First-principles data

ordered MgSn0.5Si0.5N2 (Pm, No. 6) (m/n superlattice, m = 2, n = 2) was studied in PBEsol+D3(BJ) (remark: doubtful: it includes the strain energy of another functional's geometry), where its ΔHf equals -0.79 eV atom⁻¹.
Nb2V2Pt (P2/m, No. 10) (m/n superlattice, m = 1, n = 1) was studied in PET-MAD-S 1.6 (machine-learned potential), where its average volume per atom equals 15.6 Å3/atom.
ordered CaMg2Se1.5S1.5 (P2/c, No. 13) (m/n superlattice, m = 2, n = 2) was studied in HSE, where its calculated density equals 3.410 g cm⁻³, its avg. NN distance rNN equals 2.668 Å, its lattice parameter a equals 9.513 Å, its b lattice parameter equals 7.768 Å, its c-axis lattice parameter equals 6.728 Å and its conventional unit-cell parameter β equals 90.18 degrees.
ordered Hf0.5Ti0.5Br3 (P-31m, No. 162) was studied in HSE06+D3(BJ) (remark: doubtful), where its maximum local spin moment equals 0.008 Bohr magnetons.
PbSeS (P21212, No. 18) (m/n superlattice, m = 2, n = 2) was studied in rSCAN, where its median optical transition energy equals 3.632 eV.
Within HSE, B2 PdAl (Pm-3m) is found to have a ν (Hill average) of 0.344, an isotropic aggregate VP of 5.601 km s⁻¹, a polycrystalline shear wave velocity of 2.731 km s⁻¹ and a Debye characteristic temperature from elastic data of 377.2 K.
Within HSE, Ag2Ga (Cmcm, No. 63) is found to have a ΔHf of -0.03 eV atom⁻¹.
NbNi2 (Fd-3m, No. 227) was studied in GGA-PBEsol, where its calculated band-gap energy equals 0.00 eV.
Within GGA-PBEsol, Hf3Ti3Te4Se2 (R32, No. 155) (m/n superlattice, m = 1, n = 1) is found to have an average DOS within approximately ±0.4 eV of the Fermi level of 0.318 states/eV per atom.
Al2SeSCl2 (Pm, No. 6) was studied in PET-OMAD-S+D3(BJ) (machine-learned potential), where its ΔHf equals -1.23 eV atom⁻¹.
Ti3Pt (Pm-3n) was studied in optB86b-vdW, where its average DOS within approximately ±0.4 eV of the Fermi level equals 1.267 states/eV per atom.
ZrTaV4 (Pmma) (2 + 2 superlattice) was studied in r²SCAN (remark: doubtful: this method may have relaxed the cell to another structure than the given one), where its average DOS within approximately ±0.4 eV of the Fermi level equals 1.496 states/eV per atom, its modulus of rigidity (Hill average) equals 20.75 GPa and its E_Hill equals 59.77 GPa.
LiCuSiS3 (P1, No. 1) (m/n superlattice, m = 1, n = 1) was studied in r²SCAN (remark: doubtful), where its direction-averaged hole mass mh (harmonic mean) equals 0.792 m₀.
ordered Hf0.5Zr0.5NiAuAl (P-3m1, No. 164) (m/n superlattice, m = 2, n = 2) was studied in r²SCAN-L, where its average DOS within approximately ±0.4 eV of the Fermi level equals 0.471 states/eV per atom.
Within MACE-MPA-0 (machine-learned potential), In2Cu5Ir5 (P2/c) (2 + 2 superlattice) is found to have an average volume per atom of 14.8 Å3/atom.
V6PdPt (P-4m2, No. 115) (m/n superlattice, m = 2, n = 2) was studied in GGA-PBEsol, where its average DOS within approximately ±0.4 eV of the Fermi level equals 1.256 states/eV per atom, its modulus of rigidity (Hill average) equals 95.96 GPa, its E_Hill equals 252.4 GPa, its ν (Hill average) equals 0.315, its isotropic aggregate VP equals 6.152 km s⁻¹ and its polycrystalline shear wave velocity equals 3.196 km s⁻¹.
Within SCAN, Nb5Pd (P4/mmm, No. 123) is found to have a R at 589 nm of 65.61 %, a real refractive index (589 nm) of 2.774, an extinction coefficient at 589 nm of 4.245, a real refractive index (193 nm) of 0.901 and an extinction coefficient at 193 nm of 2.920.
Within rVV10, ScCoBC (Pmm2) (2 + 2 superlattice) is found to have a calculated band-gap energy of 0.00 eV.
Within r²SCAN, MgIr2Sn2 (Pmmn) is found to have an average DOS within approximately ±0.4 eV of the Fermi level of 0.374 states/eV per atom.
MoWAg2CuAl3 (Pm, No. 6) (m/n superlattice, m = 2, n = 2) was studied in HSE (remark: doubtful: the average over energy may be far from the value at the Fermi level itself, and can even change the other way), where its average DOS within approximately ±0.4 eV of the Fermi level equals 0.390 states/eV per atom.
Within r²SCAN-L, TlRbLi2TeSe (P4mm, No. 99) (m/n superlattice, m = 1, n = 1) is found to have an electron effective mass m* of 0.52 m₀.
Within HSE, ordered ZnS0.5Se0.5 (I-42d, No. 122) is found to have an average volume per atom of 21.5 Å3/atom.
Within GGA-PBEsol, ordered CrCoSi0.5Ge0.5 (P-6m2, No. 187) (m/n superlattice, m = 1, n = 1) is found to have an average volume per atom of 11.4 Å3/atom.
Within PET-MAD-S 1.6 (machine-learned potential), CaHgGe (P63/mmc, No. 194) is found to have an elastic stiffness c44 of 25.12 GPa, a highest Gamma-point phonon wavenumber of the calculated cell of 192.5 cm⁻¹, a ν (Hill average) of 0.258, an isotropic aggregate VP of 3.558 km s⁻¹, a polycrystalline shear wave velocity of 2.031 km s⁻¹ and a Debye characteristic temperature from elastic data of 231.7 K.